Simulation summary

* InBN2 (P3m1): PW91 conduction-band effective mass 0.16 m_e
* mercury indium gallium telluride HgInGaTe4 (I-4): LDA conduction-band effective mass 0.06 m_e
* GeO2 (germanium(IV) oxide) (C2221), (001) biaxial strain, ε = +2%: PBEsol conduction-band effective mass 0.49 m_e
* lead zinc sulfide PbZnS2 (Cm), (010) biaxial strain, ε = -1.5%: LDA conduction-band effective mass 0.43 m_e
* hafnium titanium oxide Hf2TiO6 (P-3m1): LDA (VWN) conduction-band effective mass 1.83 m_e
* MgTiO3 (R-3), on the lattice of MnTiO3: LAK (remark: doubtful) conduction-band effective mass 3.85 m_e
* gamma-copper monobromide (F-43m), (111) biaxial strain, ε = +2%: PBE conduction-band effective mass 0.12 m_e; vs experimental value: unstrained CuBr (zincblende, F-43m): electron mass = 0.2 m_e
* Al3As2P (Cmc21): PBEsol (remark: doubtful) conduction-band effective mass 0.31 m_e
* ordered Sn0.25Ge0.75Se (Pm): LDA conduction-band effective mass 0.21 m_e
* SrC2N2Se2 (C2/c), in the SrC2N2S2 lattice: PBEsol conduction-band effective mass 1.33 m_e
* SnGe2O6 (C222): LDA conduction-band effective mass 0.61 m_e
* ScGe2SbTe5 (P3m1), (0001) biaxial strain, ε = -1.5%: PBE conduction-band effective mass 0.55 m_e
* Ga2BAl3N6 (P31m), (0001) plane strained biaxially by +2%, remaining dimensions unchanged: PBEsol conduction-band effective mass 0.27 m_e
* Al8P7N (R3m): r2SCAN conduction-band effective mass 0.38 m_e
* barium lead tin chloride Ba2PbSnCl8 (P4mm): PBE+D3(BJ) conduction-band effective mass 0.60 m_e
* HfNiSn (hafnium nickel stannide) (F-43m), in the HfPdSn lattice: LDA conduction-band effective mass 0.55 m_e